| Crystal | Space group | Theory | Result |
|---|---|---|---|
| MgSb2Se4 | Cmc2_1 | r2SCAN + spin-orbit coupling | spin splitting of the valence band 68 meV; spin-orbit-induced spin splitting in the conduction band 19 meV |
| Rb2SiTe3 | C2/m | r2SCAN + spin-orbit coupling | spin splitting of the valence band 0.00 meV; α (VB spin splitting) 0.00 eV Å; spin-orbit-induced spin splitting in the conduction band 0.00 meV; k-linear conduction-band spin-splitting coefficient 0.00 eV Å |
| ZnFr2F4 | I4/mmm | r2SCAN + spin-orbit coupling | spin splitting of the valence band 0.00 meV; α (VB spin splitting) 0.00 eV Å; spin-orbit-induced spin splitting in the conduction band 0.00 meV; k-linear conduction-band spin-splitting coefficient 0.00 eV Å |
| TiLaF7 | P2_1/c | r2SCAN + spin-orbit coupling | spin splitting of the valence band 0.00 meV; α (VB spin splitting) 0.00 eV Å; spin-orbit-induced spin splitting in the conduction band 0.00 meV; k-linear conduction-band spin-splitting coefficient 0.00 eV Å |
| BeCa2Ge2O7 | P-42_1m | r2SCAN + spin-orbit coupling | spin splitting of the valence band 1 meV; spin-orbit-induced spin splitting in the conduction band 0.00 meV |
| C4H8N10O6 | P-1 | r2SCAN + spin-orbit coupling | spin splitting of the valence band 0.00 meV; α (VB spin splitting) 0.00 eV Å; spin-orbit-induced spin splitting in the conduction band 0.00 meV; k-linear conduction-band spin-splitting coefficient 0.00 eV Å |
| CdTlKGeTe4 | I222 | r2SCAN + spin-orbit coupling | spin splitting of the valence band 34 meV; spin-orbit-induced spin splitting in the conduction band 36 meV |
| PtTlF6 | R-3 | r2SCAN + spin-orbit coupling | spin splitting of the valence band 0.00 meV; α (VB spin splitting) 0.00 eV Å; spin-orbit-induced spin splitting in the conduction band 0.00 meV; k-linear conduction-band spin-splitting coefficient 0.00 eV Å |
| PbN2H6F2 | C2/m | r2SCAN + spin-orbit coupling | spin splitting of the valence band 0.00 meV; α (VB spin splitting) 0.00 eV Å; spin-orbit-induced spin splitting in the conduction band 0.00 meV; k-linear conduction-band spin-splitting coefficient 0.00 eV Å |
| (C12H14N2)Br2 | P-1 | r2SCAN + spin-orbit coupling | spin splitting of the valence band 0.00 meV; α (VB spin splitting) 0.00 eV Å; spin-orbit-induced spin splitting in the conduction band 0.00 meV; k-linear conduction-band spin-splitting coefficient 0.00 eV Å |
| NbRb2Se2S | C2/m | r2SCAN + spin-orbit coupling | spin splitting of the valence band 0.00 meV; α (VB spin splitting) 0.00 eV Å; spin-orbit-induced spin splitting in the conduction band 0.00 meV; k-linear conduction-band spin-splitting coefficient 0.00 eV Å |
| Ag2Ba2S3 | C2/m | r2SCAN + spin-orbit coupling | spin splitting of the valence band 0.00 meV; α (VB spin splitting) 0.00 eV Å; spin-orbit-induced spin splitting in the conduction band 0.00 meV; k-linear conduction-band spin-splitting coefficient 0.00 eV Å |
| Na2Cs3Br5 | Immm | r2SCAN + spin-orbit coupling | spin splitting of the valence band 0.00 meV; α (VB spin splitting) 0.00 eV Å; spin-orbit-induced spin splitting in the conduction band 0.00 meV; k-linear conduction-band spin-splitting coefficient 0.00 eV Å |
| Sr2BN2I | P2_1/m | r2SCAN + spin-orbit coupling | spin splitting of the valence band 0.00 meV; α (VB spin splitting) 0.00 eV Å; spin-orbit-induced spin splitting in the conduction band 0.00 meV; k-linear conduction-band spin-splitting coefficient 0.00 eV Å |
| CsSe2IO8 | C2/m | r2SCAN + spin-orbit coupling | spin splitting of the valence band 0.00 meV; α (VB spin splitting) 0.00 eV Å; spin-orbit-induced spin splitting in the conduction band 0.00 meV; k-linear conduction-band spin-splitting coefficient 0.00 eV Å |
| MoO(P2O7) | C2/m | r2SCAN + spin-orbit coupling | spin splitting of the valence band 0.00 meV; α (VB spin splitting) 0.00 eV Å; spin-orbit-induced spin splitting in the conduction band 0.00 meV; k-linear conduction-band spin-splitting coefficient 0.00 eV Å |
| AgSnO5As | C2/c | r2SCAN + spin-orbit coupling | spin splitting of the valence band 0.00 meV; α (VB spin splitting) 0.00 eV Å; spin-orbit-induced spin splitting in the conduction band 0.00 meV; k-linear conduction-band spin-splitting coefficient 0.00 eV Å |
| TiLu2O5 | Pnma | r2SCAN + spin-orbit coupling | spin splitting of the valence band 0.00 meV; α (VB spin splitting) 0.00 eV Å; spin-orbit-induced spin splitting in the conduction band 0.00 meV; k-linear conduction-band spin-splitting coefficient 0.00 eV Å |
| RbPSe2S | Immm | r2SCAN + spin-orbit coupling | spin splitting of the valence band 0.00 meV; α (VB spin splitting) 0.00 eV Å; spin-orbit-induced spin splitting in the conduction band 0.00 meV; k-linear conduction-band spin-splitting coefficient 0.00 eV Å |
| C12H14N2 | P2_1 | r2SCAN + spin-orbit coupling | spin splitting of the valence band 0.00 meV; spin-orbit-induced spin splitting in the conduction band 0.00 meV |
| C4H8AgNO4S2 | P21/c | r2SCAN + spin-orbit coupling | spin splitting of the valence band 0.00 meV; α (VB spin splitting) 0.00 eV Å; spin-orbit-induced spin splitting in the conduction band 0.00 meV; k-linear conduction-band spin-splitting coefficient 0.00 eV Å |
| Cu7PSe6 | Pna21 | r2SCAN + spin-orbit coupling | spin splitting of the valence band 0.00 meV; spin-orbit-induced spin splitting in the conduction band 6 meV; k-linear conduction-band spin-splitting coefficient 0.17 eV Å |
| Cs2PdBr3Cl | Amm2 | r2SCAN + spin-orbit coupling | spin splitting of the valence band 0.00 meV; spin-orbit-induced spin splitting in the conduction band 0.00 meV |
| LaNpO4(OH)2 | P-1 | r2SCAN + spin-orbit coupling | spin splitting of the valence band 0.00 meV; α (VB spin splitting) 0.00 eV Å; spin-orbit-induced spin splitting in the conduction band 0.00 meV; k-linear conduction-band spin-splitting coefficient 0.00 eV Å |